Calculated properties

With RPBE, we obtain for the Σ7 (41-50)[0001] symmetric tilt grain boundary in hcp Hf (remark: the same calculation in r2SCAN missed its lab check; a lower structure may exist; may depend on the cell's size; the boundary is a wide layer) a GBE (grain boundary energy) of 0.723 J/m². Calculations on the Σ3 [1-10] (110)/(114) ATGB in rocksalt MgO with r²SCAN (remark: not checked against measurements) yield a GBE (grain boundary energy) of 2.082 J/m² and an excess volume per unit area of 0.46 Å. With PBEsol, we obtain for asymmetric Σ3 (77-5)/(-1 -1 11) tilt boundary about [1-10] in face-centred cubic copper (remark: the same calculation in r2SCAN missed its lab check; may depend on the cell's size) a GBE (grain boundary energy) of 0.681 J/m². With PBEsol, we obtain for the Σ33 (441)[1-10] CSL symmetric tilt grain boundary in Ir (fcc) (remark: the same calculation in r2SCAN missed its lab check) a GBE (grain boundary energy) of 1.811 J/m². Calculations on the Σ43 (335)[1-10] symmetric tilt grain boundary in fcc Al with RPBE (remark: the same calculation in r2SCAN missed its lab check) yield a GBE (grain boundary energy) of 0.417 J/m². With PBEsol, we obtain for the asymmetric (9 -1 2)/(0 1 -5) grain boundary with a misorientation of 91° in C11b WSi2 (remark: not checked against measurements; a lower structure may exist) a grain boundary energy (γ_gb) of 2.26 J/m². Calculations on the Σ73 (981)[-111] symmetric tilt grain boundary in bcc W with RPBE (remark: the same calculation in r2SCAN missed its lab check) yield a GBE (grain boundary energy) of 1.748 J/m². Calculations on the Σ83 (119)[1-10] symmetric tilt grain boundary in rock-salt TiN with r²SCAN (remark: not checked against measurements) yield a grain boundary energy (γ_gb) of 2.256 J/m² and an excess volume per unit area of 1.06 Å. With PBEsol, we obtain for the Σ17 (530)[001] symmetric tilt grain boundary in diamond-cubic Si (remark: not checked against measurements) a GBE (grain boundary energy) of 0.538 J/m². Calculations on the asymmetric 53° grain boundary (12 -10 -2 3)/(-4 -6 10 13) in hcp Ru with PBEsol (remark: not checked against measurements) yield a grain boundary energy (γ_gb) of 2.18 J/m². With r²SCAN, we obtain for the Σ43 (335)[1-10] symmetric tilt grain boundary in rock-salt ZrN (remark: not checked against measurements) a grain boundary energy (γ_gb) of 2.296 J/m² and an excess volume per unit area of 0.41 Å. With RPBE, we obtain for the asymmetric 26.5° grain boundary (7 -12 4)/(-13 -6 2) (Σ19) in fcc Rh (remark: not checked against measurements) a grain boundary energy (γ_gb) of 1.56 J/m². Calculations on the Σ31 (7-32)[11-2] symmetric tilt grain boundary in bcc Mo with PBEsol (remark: the same calculation in r2SCAN missed its lab check) yield a GBE (grain boundary energy) of 2.022 J/m². With PBEsol, we obtain for the asymmetric 43.1° grain boundary (3 -15 5)/(13 -9 3) (Σ37) in CsCl-type RuAl (remark: not checked against measurements) a grain boundary energy (γ_gb) of 1.73 J/m². Calculations on the (22-43) twin in WC-type MoP with PBEsol (remark: not checked against measurements) yield a GBE (grain boundary energy) of 1.928 J/m². Calculations on the Σ43 (556)[1-10] symmetric tilt grain boundary in bcc Ta with r²SCAN (remark: this method missed its lab check; a lower structure may exist; may depend on the cell's size) yield a grain boundary energy (γ_gb) of 1.361 J/m² and an excess volume per unit area of 0.23 Å.